DFT results

compound	system	method	remark	mean Bader charge of Sb [e]	mean Bader charge of Hf [e]	mean Bader charge of Zr [e]	mean Bader charge of O [e]
antipolar Pbca-Hf$_{0.5}$Zr$_{0.5}$O$_{2}$ with 18.8% of the host cations replaced by antimony and 4.69% of the oxygen sites left vacant to compensate	stress-free, one quasi-random Hf13Zr13Sb6O61 cell	r²SCAN+rVV10	the antipolar phase is strongly distorted	1.99	2.72	2.68	-1.35